| Crystal | Method | Remark | Result |
|---|---|---|---|
| P41212 Ti5Si4(001) on P4/nmm ThOTe(001) | r2SCAN+rVV10 with HSE06 band edges | this method failed a lab check: a barrier's change between two metals on one substrate | n-type Schottky barrier height -0.24 eV; p-type Schottky barrier height 0.78 eV |
| orthorhombic KAuO₂(011) covered by bct In(101) | r2SCAN+rVV10 | this method failed a lab check: work of separation | work per unit area to separate the interface into two free surfaces 0.60 J/m² |
| β-Al0.25In0.25Ga1.5O3/β-In0.25Ga1.75O3 on β-Ga2O3(010) | a dielectric-dependent hybrid + SOC | this method failed a lab check: barrier for holes | valence-band offset (first layer minus the second layer) 0.047 eV |
| SiO₂(001) (P4₁2₁2) covered by cubic GaP(100) | r2SCAN+rVV10 | - | smallest cross-interface atomic separation 1.82 Å; interface dipole -1.89 eV |
| Pnma Cr3C(010) on Fm-3m PbSe(111) | r2SCAN+rVV10 | this method failed a lab check: work of separation | work per unit area to separate the interface into two free surfaces 2.80 J/m² |
| PtSeTe on WS2 | HSE06 with r2SCAN's spin-orbit shift | - | computed bandgap of the bottom layer 2.044 eV; computed bandgap of the top layer 1.131 eV |
| NiAl contact to AlN(0001) | r2SCAN with HSE06 band edges | this method failed its lab check | n-type Schottky barrier height 2.58 eV; p-type Schottky barrier height 3.03 eV |
| C₄₉-TiSi₂ contact to Si(111), with segregated Mo | r2SCAN with HSE06 band edges | this method failed its lab check | n-type Schottky barrier height 0.48 eV; p-type Schottky barrier height 0.64 eV |